DFT results

Task: estimate the r2SCAN meta-GGA result for an extra B atom in amorphous TiSi (in one cell, at the highest saddle of the easiest endless path, with nearby atoms Si 1.96, Ti 2.06, Ti 2.21, Ti 2.28, Ti 2.33 Å away) (remark: a learned potential made the glass).
Answer: AIM charge of B -1.76 e, rough estimate of the partial volume of boron 9.7 Å³ and maximum atomic displacement in the host (occurring for Si) 0.64 Å

Q: What does r2SCAN on r2SCAN+rVV10 geometries give for a B atom (in BCl2; bonded to 2 Cl, and to Si of the surface) of the adsorbed product of the step Si-H* + BCl3 → Si-BCl2* + HCl on (100)-oriented Si₀.₅Ge₀.₅ in the 2×1 dimer reconstruction with one chemisorbed H at every dimer atom (at a coverage of 0.82/nm²) (remark: one random arrangement of the alloy; the product may have lower forms; less sure, as electrons probably drifted into a level that the hole pulls down)?
A: The q_Bader(B) with the core hole (hole charge included) is -0.20 e and the gain in QTAIM electron population of the adsorbate due to the core hole (exaggerates the charge transfer) is 0.78.